Compound & Space group & Case & Method & Remark & Result & measured \\
\hline
orthorhombic HgCdS2(110) surface & Pmn2_1, orthorhombic & 14.6 Å thick layer & revTPSS & - & computed band-gap energy 1.0 eV & - \\
Pb3ZrTi2O9 & Pm & Fe substituting for Ti (6-fold site), 1 in 4 & DFT (PBEsol) & - & lattice parameter a 5.721 angstrom; b lattice parameter 4.023 angstrom; cell length c 8.845 angstrom; average distance from the impurity site to the 6 nearest atoms 1.951 angstrom; change in average atomic volume -0.977 % & - \\
monoclinic SnGeBi4Te8 & C2/m, monoclinic & - & PBE0@PBE & - & computed band-gap energy 1.2 eV & - \\
WMoSi4 & P2 & Ga substituting for Si (site 4 of 8), 1 in 24 & DFT (r2SCAN) & - & lattice parameter a 4.605 angstrom; b lattice parameter 7.976 angstrom; cell length c 6.570 angstrom; average distance from the impurity site to the 10 nearest atoms 2.642 angstrom; change in average atomic volume 0.517 % & - \\
MoSTe & - & neutral Te vacancy in a sheet, under +1% of biaxial strain in its plane, 36-atom cell & DFT (PBEsol) & doubtful & CBM depth below vacuum 4.0 eV & - \\
chalcopyrite-type ZnGeP2(110) surface & - & 3.9 Å thick layer & HSE06@PBE & - & CBM depth below vacuum 4.2 eV & ZnGeP2 (I-42d): electron affinity = 3.58 eV \\
rhombohedral Ti2SrBaO6 & R3m, rhombohedral & - & SevenNet-0+D3(BJ) (machine-learned potential) & - & volume per atom 13 Å³/atom & - \\
monoclinic TaGaTe4 & P2/m, monoclinic & 2D form, thickness of 2 layers & DFT (LDA) & - & computed band-gap energy 0.0 eV & - \\
rhombohedral MoLiC2(11-20) surface & R-3m, rhombohedral & 7.7 Å thick layer & DFT (r2SCAN) & - & DOS near E_F (about ±0.2 eV) 0.209 states/eV per atom & - \\
M'-type TaYO4 & - & neutral V(Ta) center, 24 atoms per supercell, pure elements as reference & DFT (r2SCAN) & doubtful: it includes the strain energy of another functional's geometry & E_f 18.3 eV & - \\
rhombohedral Al2PAs(11-20) surface & R3m, rhombohedral & 3.9 Å thick layer & DFT (PBEsol) & - & surface formation energy 0.7 J m-2 & - \\
trigonal Al2NP & P3m1, trigonal & neutral P(Al) center (4-fold site), 36 atoms per supercell, pure elements as reference & DFT (PBE) & - & E_f 2.5 eV & - \\
rhombohedral Al6Ga & R-3m, rhombohedral & Fe(Al) center (site 2 of 3), substituted fraction x = 1/24 & DFT (PBEsol) & - & spin polarisation in the vicinity of the Fermi level -7.47 %; total spin magnetic moment of the cell 1.225 Bohr magnetons; maximum spin magnetic moment on a single atom 1.372 Bohr magnetons & - \\
rhombohedral TlScSe2 & R-3m, rhombohedral & - & LAK & doubtful: it includes the strain energy of another functional's geometry & ΔH_f -1.4 eV atom⁻¹ & - \\
monoclinic Al4Ni3(110) surface & C2/m, monoclinic & 10.8 Å thick layer & DFT (PBE) & - & computed band-gap energy 0.0 eV & - \\
hexagonal ZnAu & P6_3/mmc, hexagonal & - & DFT (PBEsol) & - & lattice parameter a 3.930 angstrom; cell length c 5.380 angstrom; calculated density 12.11 g cm⁻³; avg. NN distance r_NN 2.637 angstrom; minimum interatomic distance 2.637 angstrom & - \\
orthorhombic ZrSi2(110) surface & Fddd, orthorhombic & 11.0 Å thick layer & DFT (PBEsol) & - & DOS near E_F (about ±0.2 eV) 0.430 states/eV per atom & - \\
tetragonal PdPt(110) surface & I4_1/amd, tetragonal & 7.0 Å thick layer & DFT (PBE) & - & surface formation energy 1.7 J m-2 & - \\
diamond cubic Si(110) surface & Fd-3m, cubic & 5.8 Å layer with hydrogen surface passivation & DFT (PBE) & - & film thickness t between the outermost non-hydrogen atom centers 3.823 angstrom; shortest distance between non-H atoms 2.354 angstrom & - \\
monoclinic GaScInN3 & Cm, monoclinic & - & DFT (PBEsol) & - & electron band mass 0.29 m_0 & - \\
CaF2 & - & (111) surface slab, roughly 9 Å in thickness, outermost F sites occupied by Br & DFT (PBEsol) & - & CBM depth below vacuum 3.1 eV & - \\
VS2O8 & R3 & neutral O vacancy (site 3 of 8), 33-atom cell & DFT (PBE) & - & max. displacement of host atoms 1.408 angstrom & - \\
TiRuO3 & R3c & - & DFT (PBE) & - & volume per atom 10 Å³/atom & - \\
TiSn3S4Se4 & Cm & P substituting for S (site 2 of 3), 25% P & DFT (r2SCAN) & - & lattice parameter a 13.26 angstrom; b lattice parameter 7.886 angstrom; cell length c 7.738 angstrom; average distance from the impurity site to the 3 nearest atoms 2.301 angstrom; change in average atomic volume 13.03 % & - \\
InSb-I(110) surface & - & 14.1 Å thick layer & DFT (PBE) & - & avg. NN distance r_NN 2.860 angstrom; film thickness (nucleus to nucleus) 12.32 angstrom; minimum interatomic distance 2.845 angstrom & - \\
orthorhombic W3Ge2Si4 & Fmm2, orthorhombic & neutral V(Si) center (next to 2 Ge, 3 Si and 5 W), supercell size: 27 atoms & DFT (PBEsol) & - & average nearest-neighbor outward relaxation at the defect site -0.010 angstrom; max. displacement of host atoms 0.149 angstrom & - \\
berndtite (SnS2) & P-3m1, trigonal & 2D form, thickness of 5 layers & HSE06@PBE & - & computed band-gap energy 2.2 eV & SnS2 (P-3m1): band gap = 2.27 eV (monolayer) \\
monoclinic Hf3SSe3Te2 & Cm, monoclinic & 2D form, 1L nanosheet & PBE+D3(BJ) & - & DOS near E_F (about ±0.2 eV) 0.161 states/eV per atom & - \\
orthorhombic NiCo2TiSi5 & Imm2, orthorhombic & Zr(Ti) center, substituted fraction x = 1/4 & DFT (PBEsol) & - & substitution energy 0.6 eV & - \\
rhombohedral GaIn3O6 & R3, rhombohedral & neutral V(Ga) center, 40 atoms per supercell, pure elements as reference & DFT (PBE) & - & E_f 9.1 eV & - \\
rhombohedral FeMnBi2O6 & R3, rhombohedral & - & PET-OMat-S (machine-learned potential) & - & volume per atom 13 Å³/atom & - \\
Ti2C & Fd-3m & neutral C interstitial, 24-atom cell & DFT (PBEsol) & - & DOS near E_F (about ±0.4 eV) 0.516 states/eV per atom & - \\